formula; case; method; remark; infrared intensity (per cell, field normal to the surface) [km/mol]
otherwise H-terminated Si(110); "band of the bend of SiH bonded to two Cl and Si (the higher in wavenumber of 2 such; one mode per cell) at the reacting site after the step SiHCl3(g) → SiHCl2* + Cl* (at two bonded surface atoms (bare Si and bare Si)), A_cell = 1.3 nm²"; rev-vdW-DF2; "not checked against measurements; the product may have lower forms"; 2.0
hydroxylated α-cristobalite SiO2(101) (single silanols, 4.9 OH/nm²); band of the bend of OH bonded to Mo and Si (one mode per cell) at the reacting site after the step Mo(CO)6 → Mo(CO)5* + CO, A_cell = 1.6 nm²; rev-vdW-DF2; "not checked against measurements; the product may have lower forms"; 42